Computed values

When a Zn atom (bonded to 4 O and 1 H; to 4 O without the defect; 1.96 Å from the defect) at interstitial H (charge -1; as H on metal; nearest metals Zn at 1.6 Å, Zn at 2.0 Å, Zn at 2.7 Å, Zn at 2.9 Å and Zn at 3.0 Å) in amorphous Ga-Zn oxide (Ga:Zn = 1:2) is calculated with LAK on r2SCAN geometries (remark: such values missed their lab check; a learned potential made the glass; usually not the lowest form at this charge; includes a lasting rearrangement of the glass), the quadrupole coupling C_Q of ⁶⁷Zn is 20.5 MHz.